Computed values

HSE06 on r2SCAN geometries predicts that a Zn atom (bonded to 4 O; 3.25 Å from the defect) at an O vacancy (charge +2; the missing O was bonded to 2 In, 1 Ga and 1 Zn; nearest metals Zn at 2.5 Å, In at 2.5 Å, Ga at 2.7 Å, In at 2.8 Å and Zn at 3.1 Å) in amorphous form of InGaZnO4 (remark: such values missed their lab check; a learned potential made the glass) has a C_Q(⁶⁷Zn) of 18.4 MHz.

r2SCAN gives a Zn atom (bonded to 4 O; 2.52 Å from the defect) at interstitial H (charge -1; as a hydroxyl; nearest metals Zn at 2.4 Å, Zn at 2.5 Å, In at 2.6 Å, Zn at 2.7 Å and In at 2.9 Å) in amorphous In-Zn-O with In:Zn = 1:5 (remark: such values missed their lab check; a learned potential made the glass; it may ionize in a larger cell; metals trap two of the electrons, and in HSE06 such forms are almost never as stable as charge +1) a C_Q(⁶⁷Zn) of 23.0 MHz and an EFG tensor asymmetry of 0.27.

LAK on r2SCAN geometries predicts that a Zn atom (bonded to 4 O at 1.93 to 2.00 Å) in amorphous 3:1:2 indium-gallium-zinc oxide (defect-free, quenched sample 5) (remark: such values missed their lab check; a learned potential made the glass) has a C_Q(⁶⁷Zn) of 16.1 MHz.

LAK on r2SCAN geometries predicts that a Zn atom (bonded to 4 O at 1.93 to 2.06 Å) in amorphous 1:3:6 indium-gallium-zinc oxide (defect-free, quenched sample 3) (remark: such values missed their lab check; a learned potential made the glass) has a C_Q(⁶⁷Zn) of 27.5 MHz.

r2SCAN gives a Zn atom (bonded to 4 O; 2.32 Å from the defect) at interstitial H (charge -1; as a hydroxyl; nearest metals Zn at 2.3 Å, Zn at 2.5 Å, Zn at 2.6 Å, In at 2.9 Å and Zn at 2.9 Å) in amorphous In-Ga-Zn oxide (In:Ga:Zn = 1:1:2) (remark: such values missed their lab check; a learned potential made the glass; it may ionize in a larger cell; metals trap two of the electrons, and in HSE06 such forms are almost never as stable as charge +1; includes a lasting rearrangement of the glass) a C_Q(⁶⁷Zn) of -23.3 MHz and an EFG tensor asymmetry of 0.77.

r2SCAN with semicore states gives a Zn atom (bonded to 5 O at 1.94 to 2.15 Å) in amorphous In-Zn-O with In:Zn = 1:3 (defect-free, quenched sample 2) (remark: such values missed their lab check; a learned potential made the glass) a C_Q(⁶⁷Zn) of -14.9 MHz.

LAK on r2SCAN geometries gives a Zn atom (bonded to 4 O; 3.97 Å from the defect) at an O vacancy holding one H (charge +1; as H on metal; the missing O was bonded to 1 Ga and 2 Zn; nearest metals Ga at 1.7 Å, Zn at 1.9 Å, Zn at 2.9 Å, Ga at 3.4 Å and Zn at 3.4 Å) in amorphous 1:1:4 indium-gallium-zinc oxide (remark: such values missed their lab check; a learned potential made the glass) a C_Q(⁶⁷Zn) of 13.2 MHz.

HSE06 on r2SCAN geometries predicts that a Zn atom (bonded to 4 O at 1.95 to 2.08 Å) in amorphous Ga-Zn-O with Ga:Zn = 2:1 (defect-free, quenched sample 1) (remark: such values missed their lab check; a learned potential made the glass) has a C_Q(⁶⁷Zn) of -11.2 MHz.

HSE06 on r2SCAN geometries predicts that a Zn atom (bonded to 4 O at 1.92 to 2.13 Å) in amorphous 1:3:2 indium-gallium-zinc oxide (defect-free, quenched sample 5) (remark: such values missed their lab check; a learned potential made the glass) has a C_Q(⁶⁷Zn) of 22.2 MHz.